{"compound": "non-crystalline InGaZnO4 formed by cooling at 3 kelvin per picosecond", "system": "Ga atom (bonded to 4 O; 3.85 Å from the defect) at an O vacancy (charge +2; the missing O was bonded to 1 In, 1 Ga and 2 Zn; nearest metals Zn at 2.1 Å, In at 2.2 Å, Zn at 2.3 Å, Ga at 2.6 Å and Ga at 3.6 Å)", "method": "LAK on r2SCAN geometries", "remark": "such values missed their lab check; a learned potential made the glass; includes a lasting rearrangement of the glass", "⁷¹Ga quadrupole coupling C_Q (eQV_zz/h) [MHz]": -10.6}